First-principles data

According to r2SCAN+rVV10, Fm$\bar{3}$m K$_2$SnCl$_6$ (110) on top of R$\bar{3}$m B (11$\bar{2}$0) has a work of separation of 1.15 J/m², a shortest distance across of 1.83 Å and an interface dipole of 0.26 eV.
At the r2SCAN+rVV10 level, Fm-3m Th(100) on Fd-3m Ge(100) (remark: this method failed a lab check: work of separation) shows a work of separation of 2.36 J/m².
According to r2SCAN+rVV10, Ta(110) on TiSi(210) (FeB structure) (remark: this method failed its lab check) has a work of separation of 3.99 J/m², a work of adhesion (at most twice the metal's surface energy) of 3.99 J/m² and a contact angle of 67 degrees.
According to r2SCAN+rVV10, P21/c SrBiO3(10-1) on P42/mnm GeO2(110) has a work of separation of 2.03 J/m², a shortest distance across of 1.81 Å and an interface dipole of -2.51 eV.
According to r2SCAN+rVV10, Immm RbO (011) on top of P6$_3$mc PbI$_2$ (0001) [4H polytype] has a work of separation of 0.22 J/m², a shortest distance across of 3.55 Å and an interface dipole of -1.88 eV.
At the r2SCAN+rVV10 level, F$\bar{4}$3m InAs (111)A on top of P6$_3$mc CdSe (0001)B shows a work of separation of 1.33 J/m², a shortest distance across of 2.59 Å and an interface dipole of -0.04 eV.
According to r2SCAN+rVV10, LiCoO₂(10-14) on a Ba₂ZrO₄(110) substrate has a work of separation of 0.89 J/m², a shortest distance across of 1.90 Å and an interface dipole of 0.48 eV.
At the r2SCAN+rVV10 level, P$\bar{3}$m1 Ge$_2$Sb$_2$Te$_5$ (0001) on top of Cmcm NaAlF$_4$ (010) shows a work of separation of 0.22 J/m², a shortest distance across of 3.29 Å and an interface dipole of 0.26 eV.
According to r2SCAN+rVV10, P6$_3$/mmc V$_2$AlC (0001) on top of P4$_2$/mnm TaO$_2$ (100) has a work of separation of 3.93 J/m², a shortest distance across of 2.06 Å and a contact potential of 0.61 eV.
At the r2SCAN+rVV10 level, P4$_2$/mnm SnO$_2$ (100) on top of Pnma CaSnO$_3$ (001) shows a work of separation of 2.71 J/m², a shortest distance across of 2.01 Å and an interface dipole of 2.00 eV.
At the r2SCAN+rVV10 level, P4$_2$/nmc HfO$_2$ (100) on top of I$\bar{4}$ Cu$_2$ZnSnS$_4$ (100) shows a work of separation of 0.62 J/m², a shortest distance across of 1.69 Å and an interface dipole of -1.08 eV.
At the r2SCAN+rVV10 level, I41/amd Sn(101) on P6322 BaAl2O4(0001) (remark: this method failed a lab check: work of separation) shows a work of separation of 0.74 J/m².
According to r2SCAN+rVV10, P6$_3$/mmc Co (10$\bar{1}$1) on top of Pbcn V$_2$C (010) has a work of separation of 4.57 J/m², a shortest distance across of 1.90 Å and a contact potential of 1.13 eV.
According to r2SCAN+rVV10, P-3m1 PtS2(0001) on Cmcm CaSO4(100) has a work of separation of 0.32 J/m², a shortest distance across of 3.07 Å and an interface dipole of 0.01 eV.
At the r2SCAN+rVV10 level, Zn (0001) on a B-terminated rhombohedral MoB2-structured MoB$_2$ (0001) substrate shows a work of separation of 1.68 J/m², a work of adhesion (at most twice the metal's surface energy) of 1.15 J/m², a contact angle of 0 degrees and a spacing of 2.10 Å.
At the r2SCAN+rVV10 level, P6$_3$/mmc Lu (10$\bar{1}$0) on top of I4$_1$/amd Sn (101) shows a work of separation of 2.55 J/m², a shortest distance across of 3.00 Å and a contact potential of -0.56 eV.